an O dangling bond (backed by two Hf) near the interface of amorphous HfO2 on monolayer WSe2, 1.5 Å into the amorphous HfO2 from interface 1, total charge 0, reaction: O-H + H′2 → O-H′ + HH′ by r²SCAN+rVV10 (remark: one path at one site in one model; HSE06 and r2SCAN have different tops; r2SCAN's zero-point terms may not suit the hybrids; not checked against measurements) => ETS − [E(neutral passivated site) + E(H2, gas)] 3.57 eV
Cu (copper) in Fm-3m, No. 225, (111) cleavage with Sn replacing Cu atoms at the fracture plane, 1 Sn per 9 primitive in-plane unit cells (planar density 2.01 × 10¹⁴ cm⁻²), electrically neutral cell, fracture plane between layers initially 2.06 Å apart by r2SCAN meta-GGA => cleavage stress σ at an opening of 0.25 Å (unrelaxed) 17.1 GPa, cleavage stress σ at an opening of 0.45 Å (unrelaxed) 20.0 GPa, cleavage stress σ at an opening of 0.65 Å (unrelaxed) 19.0 GPa, cleavage stress σ at an opening of 0.9 Å (unrelaxed) 15.8 GPa, cleavage stress σ at an opening of 1.4 Å (unrelaxed) 9.27 GPa, cleavage stress σ at an opening of 2.2 Å (unrelaxed) 3.34 GPa
polar orthorhombic (Pca21) Hf0.5Zr0.5O2 with uncompensated vacancies on 1.56% of the O sites, (111) film at 0% biaxial strain, one quasi-random Hf16Zr16O63 cell, uniform polarization reversal through the tetragonal structure by r²SCAN+rVV10 (remark: this method missed its lab check; real films switch at far lower fields) => intrinsic coercive field from the maximum slope of the switching path, forward 14.7 MV/cm, intrinsic switching field from the maximum slope of the energy path, backward 14.5 MV/cm
the aqueous cleavage of the Si-O bond of Si(OH)3-OH by H3PO4, 1 further explicit water, etchant at 1 mol/L, associative path by LC-ωPBE-D3(BJ)/SMD//B3LYP-D4 (remark: this method missed its lab check) => Gibbs energy change ΔG for forming the prereaction complex from the separated reactants at 25 °C 10.4 kJ/mol, ΔG for forming the first intermediate, an adduct, from the separate reactants at 25 °C 51.7 kJ/mol, G(TS2) − G(separated reactants) for H transfer at 25 °C 53.3 kJ/mol, G_rel of intermediate 2 (adduct, 25 °C, reference: reactants at infinite separation) 34.3 kJ/mol, ΔG(TS3, Si–O cleavage) vs. separated reactants at 25 °C 38.2 kJ/mol, G(product complex) − G(separated reactants) at 25 °C 11.0 kJ/mol
wet chemical oxidation of the In-P bond in InP (cluster model In(OH)2(H2O)-PH2) by aqueous H2O2, reactants plus 3 explicit H2O, etchant conc. 1 M, multistep oxidative route by ωB97M-V/C-PCM//B3LYP-D4 (remark: this method missed its lab check; the change with temperature is unreliable; B3LYP-D4 and ωB97M-V disagree, so the saddle may be misplaced; probably too high, as this functional overestimates saddles with a long O-O bond; the metal has fewer neighbors than in many solids, so may react far more easily than its film; the metal may hold too few waters; ωB97M-V's barriers on metals are below measured ones) => log10 of the per-bond transition state theory rate in s⁻¹ at 80 °C in 1 M etchant -6.2
Si dangling bond with three Si back-bonds in the near-interface region of Si(001) covered by Al2O3, 0.5 Å into the Si from interface 2, the lower (001) face of Si against Al2O3, total charge 0, reaction: Si-H + HF → Si-F + H2 by HSE06 hybrid DFT (remark: one path at one site in one model; not checked against measurements) => activation energy of the forward reaction 1.38 eV, activation energy of the reverse reaction 1.90 eV, reaction energy, ΔE -0.52 eV
SiH3Cl on CH3CH(CH3)O-covered C54 TiSi2(111) (Si-terminated, initially 4.4 CH3CH(CH3)O/nm²), A = 1.36 nm² by rev-vdW-DF2 (remark: the surface itself rearranges; the layer rearranges into a lower form than its reference; an adsorbed state may be short-lived; the search may have missed a lower arrangement of the layer) => adsorbate Si–H bond length 1.49 Å, adsorbate Si–Cl bond length 2.07 Å
atomic H adsorbed on Ru(10-15) precovered with 14.8 H per nm², 1.35 nm² cell by rev-vdW-DF2 (remark: the layer has a lower arrangement that the search missed) => shortest interfacial H–Ru bond, adsorbate H to surface Ru 1.79 Å
SiH3 adsorbed on Si-terminated CoSi2(111) precovered with 3.4 (EtCp) per nm², 1.49 nm² cell by r²SCAN+rVV10//rev-vdW-DF2 (remark: the same calculation in rev-vdW-DF2 missed its lab check on clean surfaces; the surface itself rearranges; the layer has a lower arrangement that the search missed; the clean surface's cell may differ in width) => coverage-induced change in adsorption energy from the clean surface (positive if weaker) 0.57 eV
bare θ-TaN(0001), ending in Ta, surface Ta atom (bonded to 3 N, and to Cl of the adsorbate; level with the adsorbate-free surface's top heavy atom; one of 6 alike) beside reacted MoCl5 (split into Cl2Mo (on Ta) and 3 × Cl (on Ta)), 1.12 nm⁻² coverage by PBEsol ΔSCF on r²SCAN+rVV10 geometries (remark: its lab check passed, but had no case like this; the surface is metastable, as it has a lower form; its calibration, in a metal, may not carry over; other products may be lower) => Ta 4f7/2 core-level binding energy relative to EF (calibrated against one experimental peak) 22.86 eV
the reaction ScCp3* → ScCp2* + (Cp)* on Al/Sc-terminated Al3Sc(111) precovered with 3.4 C2H5 per nm², 2.03 nm² cell by r²SCAN+rVV10//rev-vdW-DF2 (remark: the same calculation in rev-vdW-DF2 missed its lab check on clean surfaces' barriers; the layer rearranges into a higher form than its reference, and a lower one may exist; only an estimate, as no saddle converged) => reaction barrier measured from the adsorbed reactant 0.03 eV
an N dangling bond (backed by two Si) near the interface of Si3N4 on Si(001), 3.3 Å into the amorphous Si3N4 from interface 2 by HSE06 hybrid DFT (remark: one site in one model; one charge is only metastable; this method missed its lab check) => trap energy ET − EV for the 0/-1 transition, referenced to the Si valence band -0.31 eV